DFT results

## 3C-SiC in F-43m, selenium incorporated on the carbon sublattice, charge +1, 1 unpaired electron, no free-carrier scattering, 1e20 defects/cm³
r2SCAN + T-matrix and Boltzmann transport results
remark: this method missed its lab check on dopants that give free carriers; the defect's scattering is probably a little low; leaves out scattering by the defect's spin or reorientation; may not be converged in the phonon mesh; sensitive to a small gap between the defect's levels
reduction of the lattice thermal conductivity at 300 K: 57 %
added thermal resistivity at 300 K: 2.6 m K/kW